an O vacancy near the interface of nitrided SiO2 on the polar faces of 4H-SiC, 5.5 Å into the amorphous SiO2 from interface 1, the Si face, (0001), of 4H-SiC against nitrided SiO2, at a site bonded to 2 Si by HSE06 hybrid DFT (remark: one site in one model) => total spin moment in charge state +1 1 μB, d_min(Si–Si) across the vacancy, q = +1 4.59 Å, largest Hirshfeld atomic magnetic moment, on Si, in charge state +1 0.67 μB